Computed values

The reaction Hf* + 4 F* + 3 HBr(g) → HfFBr3(g) + 3 HF(g) at the added Hf atom (originally bonded to 6 F) on HfF4(100) with a single HfF4 unit added (in-plane supercell area: 1.52 nm2) was studied in RPBE//r²SCAN+rVV10 (remark: r2SCAN+rVV10 missed its lab check on which materials etch), where its overall reaction energy per atom removed equals 0.56 eV.